Simulation summary

Compound & Symmetry & Method & Remark & Maximum zone-center phonon frequency (no LO-TO splitting) [cm^-1] \\
\hline
orthorhombic Sc₃Al₂N₅ & #71 & MACE-MPA-0 (machine-learned potential) & without LO-TO splitting & 689 \\
Bi2Sb4Se6Te3 & C2/m & PET-OMat-S+D3(BJ) (machine-learned potential) & without LO-TO splitting & 177 \\
rhombohedral TiCrC₂ & #166 & PET-OMat-S (machine-learned potential) & without LO-TO splitting & 692 \\
orthorhombic Nb₂TiC₃ & #71 & PET-OMat-S (machine-learned potential) & without LO-TO splitting & 618 \\
Nb4C2PS & P-6m2 & PET-OMAD-S (machine-learned potential) & without LO-TO splitting & 613 \\
orthorhombic NaAu₂CdGe₂ & #44 & GGA-PBEsol & without LO-TO splitting & 221 \\
trigonal Al₂AsSb & #156 & PET-OMAD-S (machine-learned potential) & without LO-TO splitting & 344 \\
monoclinic CdTiCl₆ & #5 & PET-MAD-S 1.6+D3(BJ) (machine-learned potential) & without LO-TO splitting & 337 \\
trigonal NiCo₂SiGe & #156 & PET-OMat-S (machine-learned potential) & without LO-TO splitting & 444 \\
ScZnAlO4 & R3m & rigid-ion Morse (force field) & without LO-TO splitting & 1052 \\
orthorhombic Ta₂WMo₃ & #38 & PET-MAD-S 1.6 (machine-learned potential) & without LO-TO splitting & 217 \\
rhombohedral InGa₄P₅ & #160 & GGA-PBEsol & without LO-TO splitting & 382 \\